DFT results

* substrate-free HfO2 film 6 cation layers thick, cut parallel to the (001) plane of the monoclinic P21/c crystal, 2×1, bare, 1 Mg for Hf and 1 O vacancy per cell (53 Å²), dopants in the cation layer just beneath the outermost one: r2SCAN+rVV10 (remark: this method missed its lab check) segregation energy from the film's middle (negative if favorable) -0.998 eV per Mg